DFT (r2SCAN) run on RuV3 (space group Fm-3m), (110) facet, 6.3 Å film finished: surface formation energy = 3.1 J/m2
DFT (r2SCAN) run on I6PdRb2 (space group I4/m), neutral iodine monovacancy (5-fold site), 36-atom cell, from the pure elements finished: energy of formation = 0.8 eV
hybrid DFT (HSE06) run on FeNb8 (space group Fmmm), (001) facet, 13.6 Å film finished: density of electronic states g(E) within roughly 0.2 eV on either side of the Fermi level = 0.850 states/eV per atom
EV93 run on anticotunnite Li2O, (001) facet, 8.7 Å film finished: conduction band minimum below the vacuum level = 1.2 eV
DFT (r2SCAN) run on monoclinic O2Zr (space group P21/c), substitutional ruthenium impurity at the zirconium site, 25% Ru finished: total spin magnetic moment of the cell = 2 Bohr magnetons, maximum spin magnetic moment on a single atom = 1.255 Bohr magnetons
rVV10 run on Y4ZrSi3 (space group P-31m), Nb substituting for Zr, 1 in 4 finished: density of electronic states g(E) within roughly 0.4 eV on either side of the Fermi level = 0.770 states/eV per atom
DFT (PBEsol) run on TeZr, neutral tellurium monovacancy in a sheet, 36-atom cell finished: E_vac − EF = 3.7 eV
hybrid DFT (HSE06) run on Mo2Si4TaTi (space group Pmm2), neutral silicon monovacancy (next to 4 Mo, 6 Si, 1 Ta and 1 Ti), 32-atom cell, from the pure elements (remark: doubtful: it includes the strain energy of another functional's geometry) finished: energy of formation = 2.4 eV